Simulation summary

1. O solute at the fcc Al Σ3 (112)[1-10] STGB, interstitial, 2.56 solute atoms per nm²: r²SCAN shortest O–Al interatomic distance 1.85 angstrom, dilation normal to the GB plane relative to the clean GB 0.07 angstrom